Computed values

Q: What does r2SCAN give for YMg5Pd2 (space group Immm)?
A: The mean atomic volume is 21.1 Å^3/atom.

Task: estimate the r²SCAN+rVV10 result for Ba5BiSbO2 (space group P4/mmm).
Answer: average atomic basin volume of barium from Bader analysis 28.8 Å^3, average atomic basin volume of bismuth from Bader analysis 60.1 Å^3, average atomic basin volume of antimony from Bader analysis 59.2 Å^3 and average atomic basin volume of oxygen from Bader analysis 19.3 Å^3

Q: What does r²SCAN + spin-orbit coupling give for Hf3NbMn4 (space group Pmmm)?
A: The magneto-crystalline anisotropy energy density K_MCA is 2.79 MJ/m³, the MAE is 0.58 meV per magnetic atom, the anisotropy field Ba is 13 T, the hardness parameter κ is 3.56, the upper bound on (BH)_max is 55 kJ/m³ and the spin contribution to the magnetization is 0.53 T.

Task: estimate the r²SCAN+rVV10 result for Ag2Cu2Cl5 (space group P21/m).
Answer: in-plane electron effective mass 5.1 m₀, electron density-of-states effective mass 7.3 m₀, effective density of states for electrons at T = 300 K 5e+20 cm⁻³, ΔE to next CB (same spin) 0.00 eV, hole eff. mass 1.7 m₀ and in-plane hole effective mass m*h,∥ 1.2 m₀

Q: What does r2SCAN give for Y3CoNi2 (space group P4/mmm) (remark: metallic, and in good metals electrons carry most of the heat)?
A: The B/G ratio is 1.89, the longitudinal speed of sound is 4.75 km/s, the transverse elastic wave velocity vt is 2.65 km/s, the Debye velocity is 2.95 km/s, the ΘD is 327 K and the minimum phonon thermal conductivity is 0.78 W/m-K.

Task: estimate the r2SCAN result for Ru6ZnAl5 (space group Immm).
Answer: elastic stiffness constant C11 387 GPa, elastic stiffness constant C12 165 GPa, elastic stiffness constant C13 105 GPa, elastic stiffness constant C22 329 GPa, elastic stiffness constant C23 164 GPa and elastic stiffness constant C33 387 GPa

Q: What does HSE06 give for Ho(IO3)3 (space group P21/c) (remark: 4f levels left out)?
A: The computed minimum direct energy gap is 5.11 eV, the computed fundamental gap including spin–orbit effects is 5.00 eV and the computed Eg^dir (with SOC) is 5.01 eV.

Q: What does r2SCAN give for ZnMnInS4 (space group Imma)?
A: The modulus of the manganese nuclear quadrupole coupling e²Qq/h is 8.24 MHz, the highest nuclear quadrupole resonance frequency of manganese is 2.45 MHz, the Vzz at the In nucleus is -1.74 ×10²¹ V/m², the (Vxx − Vyy)/Vzz at the In site is 0.03, the modulus of the indium nuclear quadrupole coupling e²Qq/h is 32.4 MHz and the highest nuclear quadrupole resonance frequency of indium is 5.41 MHz.

Q: What does HSE06 give for Cu2NiBr8 (space group P-1)?
A: The computed minimum direct energy gap is 1.68 eV.

Q: What does r2SCAN give for Y3RuIn3Ge2 (space group P-62m)?
A: The CIE L* is 74, the CIE a* is 2, the colour coordinate b* is -8 and the C*ab is 8.

Q: What does r2SCAN give for WRu3 (space group P-6m2)?
A: The DOS at EF with SOC is 0.98 per eV per atom and the E_coh (SOC) is 6.40 eV/atom.

Q: What does r2SCAN give for MnPd2Pt8 (space group C2/m)?
A: The DOS at EF with SOC is 1.13 per eV per atom.

Task: estimate the r²SCAN+rVV10 shifted to the HSE06 gap result for Hg3SnTe2F6 (space group C2/m).
Answer: photon energy at which the direct absorption coefficient reaches 1 μm⁻¹ 3.38 eV, computed absorption onset relative to the band gap 0.22 eV, photon energy at which the direct absorption coefficient reaches 10 μm⁻¹ 3.54 eV, absorption coefficient at 589 nm from direct transitions 0.00 per μm and ideal solar cell efficiency for a 0.5 μm thick absorber with direct absorption only 1.7 %

Q: What does r2SCAN give for La5Mg2Ru3 (space group I213)?
A: The Bader partial charge averaged over La sites is 1.01 e, the Bader partial charge averaged over Mg sites is 1.18 e and the Bader partial charge averaged over Ru sites is -2.46 e.

Q: What does r²SCAN+rVV10 give for C30H36Cl4Mn2N6 (space group P-1)?
A: The saturation magnetic polarisation Js is 0.15 T.

Task: estimate the r2SCAN result for LiEuAsS3 (space group P21/c).
Answer: total solar absorptance of an opaque surface 78 %, luminous transmittance T_lum for a 10 nm thin film 81 %, width of the hyperbolic region 0.00 eV and average interband ε₂ between 800 and 2500 nm 3.3

Task: estimate the r2SCAN result for SrAuZn (space group Pnma) (remark: metallic, and in good metals electrons carry most of the heat).
Answer: B/G ratio 3.03, longitudinal speed of sound 2.80 km/s, transverse elastic wave velocity vt 1.34 km/s, Debye velocity 1.51 km/s, ΘD 156 K and minimum phonon thermal conductivity 0.37 W/m-K

Task: estimate the r2SCAN result for SrMg11Ag (space group C2/m).
Answer: average atomic basin volume of strontium from Bader analysis 22.7 Å^3, average atomic basin volume of magnesium from Bader analysis 17.3 Å^3 and average atomic basin volume of silver from Bader analysis 63.8 Å^3

Task: estimate the r2SCAN result for LiAgSc2Se4 (space group P2/m).
Answer: electron density-of-states effective mass 1.1 m₀, effective density of states for electrons at T = 300 K 2.8e+19 cm⁻³, energy offset of the second conduction band from the first 0.07 eV, hole eff. mass 0.42 m₀, effective hole mass for density of states calculations 0.61 m₀ and VB effective density of states at 300 K 1.2e+19 cm⁻³

Q: What does r2SCAN give for ScHf2Pt2 (space group P4/mbm)?
A: The DOS at EF is 0.77 per eV per atom.

Q: What does r2SCAN give for Zr5TiIr6 (space group C2/m)?
A: The B0 is 204 GPa.

Task: estimate the r²SCAN shifted to the HSE06 gap result for ZnAl2Se4 (space group I-42m).
Answer: long-wavelength refractive index 2.39, ε_inf 5.69, real refractive index (589 nm) 2.51, birefringence in the long-wavelength limit 0.016, birefringence at a wavelength of 589 nm 0.016 and Abbe no. 15

Q: What does r2SCAN give for LaPdGa2 (space group Cmmm)?
A: The La 5d PDOS at EF (states/eV/La atom) is 0.76, the La 4f PDOS at EF (states/eV/La atom) is 0.074, the Pd 4d PDOS at EF (states/eV/Pd atom) is 0.21, the Ga 4s PDOS at EF (states/eV/Ga atom) is 0.023 and the Ga 4p PDOS at EF (states/eV/Ga atom) is 0.47.

Task: estimate the r²SCAN+rVV10 result for In2USe3 (space group C2/m).
Answer: computed E_gap 0.00 eV